r²SCANh run on K₁₅AgN₁₆O₁₆F₃₂ [Cm] finished: formation enthalpy = -1.38 eV atom⁻¹
r2SCAN run on BaThCuZnSi₂ [P3m1] finished: mean formation energy of a set of vacancies = 1.92 eV
r2SCAN run on nickel gold nitride Ni₃AuN [P6₃/mmc] finished: G = 56 GPa, E-modulus = 154 GPa
r2SCAN run on YBe₂ intermetallic [P6/mmm], (10-11) face (remark: on (10−11), next to Be and Y) finished: r2SCAN dissociative adsorption energy of CH₄ (adjacent fragments) = -0.88 eV
r2SCAN run on BaAlSiO4F [P21/c] finished: V/N = 15.0 A^3/atom
r2SCAN run on Ba₂RhPd intermetallic [R-3m] (remark: the magnetic order is undecided) finished: max. atomic moment = 0.65 μ_B, magnetic polarization J = 0.05 T, Fermi-level spin polarization magnitude = 5 %, energy by which FM order is favored over the best competing order = 1 meV per magnetic atom
r2SCAN run on Sr3Zr2O5S2 [Cmc21], (100) surface finished: surface energy per unit area = 0.32 J m-2
HSE06 run on Gd2B4O9 [P-1] finished: calculated Eg (direct) = 7.28 eV